DFT results

| formula | space group | system | theory | A(¹³C) principal value (smallest in magnitude) [MHz] | principal ¹³C hyperfine coupling constant of intermediate magnitude [MHz] | largest-magnitude principal component of the carbon-13 HFC tensor [MHz] | core contribution to A$_{iso}$(¹³C) [MHz] |
|---|---|---|---|---|---|---|---|
| C | Fd-3m | Li on C's site, charge -1, spin 1, about Cs symmetry, nucleus: C with 3 C at 1.47 to 1.50 Å and 1 Li at 1.71 Å, 2.84 Å from the atom with the most spin | HSE06 | 17.5 | 17.8 | 66.7 | -18.7 |